With r2SCAN, we obtain for orthorhombic O₄PdTi [Cmmm] a heat of formation of -1.86 eV per atom.
Calculations on cubic Mg₆O₈Ti [Fm-3m] with r2SCAN yield a heat of formation of -3.03 eV per atom.